DFT results

- Ca4Ag2ZnIn (space group R-3m, #166): r²SCAN mean Bader charge (Ca) 1.32 e, mean Bader charge (Ag) -1.33 e, mean Bader charge (Zn) -1.18 e, mean Bader charge (In) -1.45 e
- TaNb4In (space group C2/m, #12): r²SCAN interband ε2 (3 eV) 17, interband ε2 (5 eV) 14